crystal & case & functional & θ$_{max}$(Cl–Sn–N) [deg] \\
\hline
gaseous SnCl3(NHMe)⁻ & doublet, anion of: trichloro(methylamido)tin & ωB97X-D3(BJ) & 102 \\
gaseous SnCl3(NEtMe) & name: trichloro(ethylmethylamido)tin & ωB97X-D3(BJ) & 114 \\
gaseous SnCl3(NHtBu)⁻ & doublet, anion of: (tert-butylamido)trichlorotin & ωB97X-D3(BJ) & 105 \\
gaseous SnCl3(NMe2) & name: trichloro(dimethylamido)tin & ωB97X-D3(BJ) & 114 \\